monoclinic HfO2 (#14), Nb_Hf–La_Hf, charge -1, spin 1/2, about C1 symmetry, nucleus: O with 3 Hf at 2.07 to 2.32 Å, 1 Nb at 2.27 Å and 1 O at 2.37 Å, 2.27 Å from the atom with the most spin / DFT-HSE06 / isotropic hyperfine parameter a for ¹⁷O: 0.08 MHz / ¹⁷O dipolar hyperfine coupling T (A∥ = a_iso + 2T): -3.01 MHz / integrated spin magnetization in the atom's Voronoi volume: 0.027 electrons / spin-up minus spin-down p occupation in the atom's PAW sphere: 0.005 electrons
theta-Al2O3 (C2/m), Ga on Al's site next to Mg on Al's site, charge +1, spin 1, on the Al site with 4 O at a mean 1.77 Å and the Al site with 6 O at a mean 1.93 Å, about C1 symmetry, nucleus: O with 3 Al at 1.77 to 1.87 Å, 2.63 Å from the atom with the most spin / DD-PBE0 on HSE06 geometries / isotropic hyperfine parameter a for ¹⁷O: -5.37 MHz / ¹⁷O dipolar hyperfine coupling T (A∥ = a_iso + 2T): -4.14 MHz / nuclear quadrupole coupling constant of ¹⁷O: 4.03 MHz / integrated spin magnetization in the atom's Voronoi volume: 0.044 electrons